First-principles data

hexagonal PdRh₅Ti₃ (space group P6₃/mcm) / r²SCAN / number of 3d electrons per titanium atom in filled states 2.7 / centroid of the occupied Ti 3d PDOS (EF = 0) -2.76 eV / number of 4d electrons per rhodium atom in filled states 8.3 / centroid of the occupied Rh 4d PDOS (EF = 0) -3.03 eV / number of 4d electrons per palladium atom in filled states 9.3 / centroid of the occupied Pd 4d PDOS (EF = 0) -3.50 eV